We ran rVV10 on C4H4N2O3 (P-1) (at 6 GPa) and found that its average electron effective mass is 1.71 mₑ. When Cu2In2S3Te (C2) is calculated with r²SCAN, the E_form is -0.55 eV per atom. We ran HSE06 on Mn2Hg2S3Te (Pmmm, No. 47) (remark: not the ground state; doubtful: it includes the strain energy of another functional's geometry) and found that its E_form is -0.43 eV per atom. We ran PBEsol on cubic antiperovskite Ca3GeO (Pm-3m, No. 221) (at 1 GPa) and found that its optical reflectivity at a wavelength of 589 nm is 37.92 %, its n at 589 nm is 3.308, its Im(ñ) at 589 nm is 1.660, its n at 193 nm is 1.192 and its Im(ñ) at 193 nm is 1.487. When LaFeC2 (Cc, No. 9) (on the lattice of CeFeC2) is calculated with PBEsol, the density of electronic states g(E) within roughly 0.2 eV on either side of the Fermi level is 0.656 states/eV per atom, the spin polarisation near the Fermi level is -45.19 % and the largest local spin magnetic moment μ_spin is 0.741 μB. We ran HSE06 on Hf2TiPd4P4 (Pm, No. 6) (on the lattice of Hf2TiPd4As4) and found that its calculated energy band gap is 0.00 eV. We ran r²SCAN on MnFe5CoGe (P2/m, No. 10) (P2/m order with 29% unlike pairs) (remark: doubtful) and found that its V/N is 11.9 A^3/atom. When Na2AgTlF6 (R3, No. 146) (-2% biaxial strain in the (11-20) plane) is calculated with PBEsol (remark: doubtful), the hole eff. mass (directional harmonic avg.) is 7.603 mₑ. When MnNi2 (Immm, No. 71) is calculated with PBEsol (remark: not the ground state), the D_calc is 9.082 g cm⁻³, the average nearest-neighbor distance ⟨d_NN⟩ is 2.453 Å, the a is 2.459 Å, the b is 3.455 Å, the c-axis lattice parameter is 7.417 Å and the Mn-site bond length averaged over the 12 nearest neighbours is 2.458 Å. We ran PET-OMat-S (machine-learned potential) on Ti2Au2AlGa (P-4m2, No. 115) and found that its minimum optical phonon frequency ω_min at the Γ point (imaginary modes negative) is 92.96 cm⁻¹. We ran r2SCAN+D3(BJ) on BiSb3S3Te3 (Pm, No. 6) (remark: doubtful: the gap is so narrow that the bands may be inverted) and found that its average electron effective mass is 0.22 mₑ. We ran rVV10 on VSn2PtSe8 (P3m1, No. 156) (-1.6% uniaxial strain along [0001]) and found that its a is 3.833 Å, its c-axis lattice parameter is 22.68 Å, its D_calc is 6.420 g cm⁻³, its average nearest-neighbor distance ⟨d_NN⟩ is 2.668 Å, its minimum first-shell distance around V is 2.587 Å and its longest center-to-vertex distance in the V coordination polyhedron is 2.614 Å.